First-principles data

- Zr3Se4 (Cmmm): r2SCAN meta-GGA mass density 6.24 g/cc, E_compound − E_competing phases 89 meV per atom, energy of cohesion 5.37 eV per atom, DOS at the Fermi level 0.56 per eV per atom
- K2ZnTe2 (Ibam, no. 72): derived from AMSET without the carriers' screening of phonons (r²SCAN's bands fitted to HSE06's, with spin-orbit coupling), and from the phonons' Boltzmann equation (r²SCAN) figure of merit zT at 600 K and optimal electron doping, with κl scaled from its 300 K value 0.3564